Computed values

Within DFT-HSE06, monoclinic AgAuO2 [P2_1/c] is found to have a formation enthalpy of -0.05 eV/atom.

tetragonal MgPt2O4 [I4_1/a] (spin-unpolarized) was studied in DFT-r2SCAN, where its atomic volume equals 11.4 Å^3/atom.